Calculated properties

Formula, Symmetry, Functional, Remark, Result
YCo3B2, P6/mmm, DFT (r2SCAN), -, largest atomic magnetic moment 0.62 Bohr magnetons; net magnetization 0.00 T; absolute value of the spin polarization at EF 0.00 %; ferromagnetic stabilization energy relative to the lowest competing magnetic order -16 meV per magnetic atom
Y6ThIr6, I4mm, DFT (r2SCAN), the magnetic order is undecided, largest atomic magnetic moment 0.23 Bohr magnetons; net magnetization 0.01 T; absolute value of the spin polarization at EF 12 %; ferromagnetic stabilization energy relative to the lowest competing magnetic order -3 meV per magnetic atom
Nb10Co2Pt3, Pnnm, DFT (r2SCAN), -, largest atomic magnetic moment 1.52 Bohr magnetons; net magnetization 0.00 T; absolute value of the spin polarization at EF 0.00 %; ferromagnetic stabilization energy relative to the lowest competing magnetic order -20 meV per magnetic atom
Cu6PtO8, Immm, r2SCAN+U, -, largest atomic magnetic moment 0.65 Bohr magnetons; net magnetization 0.00 T; absolute value of the spin polarization at EF 100 %
Ag2CuO4, I4_1/a, r2SCAN+U+rVV10, -, largest atomic magnetic moment 0.65 Bohr magnetons; net magnetization 0.00 T; ferromagnetic stabilization energy relative to the lowest competing magnetic order -5 meV per magnetic atom
Mg6OsTe35O78, P1, DFT (r2SCAN), the magnetic order is undecided, largest atomic magnetic moment 0.87 Bohr magnetons; net magnetization 0.01 T
UCr4C4, I4/m, DFT (r2SCAN), -, largest atomic magnetic moment 1.46 Bohr magnetons; net magnetization 0.00 T; absolute value of the spin polarization at EF 0.00 %
Ni2RuPt, P4/mmm, DFT (r2SCAN), -, largest atomic magnetic moment 1.91 Bohr magnetons; net magnetization 0.98 T; absolute value of the spin polarization at EF 65 %; ferromagnetic stabilization energy relative to the lowest competing magnetic order 51 meV per magnetic atom
Zr3Co5Si, P-3m1, DFT (r2SCAN), -, largest atomic magnetic moment 1.62 Bohr magnetons; net magnetization 0.00 T; absolute value of the spin polarization at EF 0.00 %; ferromagnetic stabilization energy relative to the lowest competing magnetic order -5 meV per magnetic atom
Rh2CoGe, Fm-3m, DFT (r2SCAN), -, largest atomic magnetic moment 2.05 Bohr magnetons; net magnetization 0.65 T; absolute value of the spin polarization at EF 43 %; ferromagnetic stabilization energy relative to the lowest competing magnetic order 100 meV per magnetic atom
Ba16OsW7O40, Cm, DFT (r2SCAN), the magnetic order is undecided, largest atomic magnetic moment 0.77 Bohr magnetons; net magnetization 0.02 T; ferromagnetic stabilization energy relative to the lowest competing magnetic order 0.0 meV per magnetic atom
Ba7LaTa15TcO48, P3, PBE0, the magnetic order is undecided, largest atomic magnetic moment 1.78 Bohr magnetons; net magnetization 0.03 T
Ni17O16, R3m, DFT (r2SCAN), -, largest atomic magnetic moment 1.60 Bohr magnetons; net magnetization 0.00 T; ferromagnetic stabilization energy relative to the lowest competing magnetic order -113 meV per magnetic atom
CsTh2Co2Ni4Si4As2, I4/mmm, DFT (r2SCAN), the magnetic order is undecided, largest atomic magnetic moment 0.93 Bohr magnetons; net magnetization 0.08 T; absolute value of the spin polarization at EF 13 %; ferromagnetic stabilization energy relative to the lowest competing magnetic order 0.0 meV per magnetic atom
cubic Laves phase LuCo2, Fd-3m, DFT (r2SCAN), -, largest atomic magnetic moment 1.50 Bohr magnetons; net magnetization 0.58 T; absolute value of the spin polarization at EF 69 %; ferromagnetic stabilization energy relative to the lowest competing magnetic order 63 meV per magnetic atom
half-Heusler VNiSb, -, DFT (r2SCAN), -, largest atomic magnetic moment 1.91 Bohr magnetons; net magnetization 0.46 T; absolute value of the spin polarization at EF 100 %; ferromagnetic stabilization energy relative to the lowest competing magnetic order 41 meV per magnetic atom
Sr3Ca3Mn5TiO18, P3, r2SCAN+U, -, largest atomic magnetic moment 2.53 Bohr magnetons; net magnetization 0.00 T; ferromagnetic stabilization energy relative to the lowest competing magnetic order -40 meV per magnetic atom
Cr8Mn, I4/mmm, DFT (PBEsol), the magnetic order is undecided, largest atomic magnetic moment 0.55 Bohr magnetons; net magnetization 0.00 T; absolute value of the spin polarization at EF 0.00 %; ferromagnetic stabilization energy relative to the lowest competing magnetic order -3 meV per magnetic atom
Ge23MoN32, R-3m, r2SCANh, the magnetic order is undecided, largest atomic magnetic moment 1.07 Bohr magnetons; net magnetization 0.04 T
BaHfSe2, P6_3/mmc, r2SCAN+rVV10, the magnetic order is undecided, largest atomic magnetic moment 0.13 Bohr magnetons; net magnetization 0.04 T; absolute value of the spin polarization at EF 32 %; ferromagnetic stabilization energy relative to the lowest competing magnetic order 3 meV per magnetic atom
VNi12CuZn2, I4/mmm, DFT (r2SCAN), -, largest atomic magnetic moment 0.49 Bohr magnetons; net magnetization 0.28 T; absolute value of the spin polarization at EF 58 %
Sr5CdP2F, I4/mcm, DFT (r2SCAN), -, largest atomic magnetic moment 0.57 Bohr magnetons; net magnetization 0.00 T
Ti2IrBe, F-43m, DFT (r2SCAN), -, largest atomic magnetic moment 0.70 Bohr magnetons; net magnetization 0.21 T; absolute value of the spin polarization at EF 98 %; ferromagnetic stabilization energy relative to the lowest competing magnetic order 9 meV per magnetic atom
SrCu7O12, Im-3, DFT (r2SCAN), -, largest atomic magnetic moment 0.57 Bohr magnetons; net magnetization 0.00 T; absolute value of the spin polarization at EF 0.00 %; ferromagnetic stabilization energy relative to the lowest competing magnetic order -31 meV per magnetic atom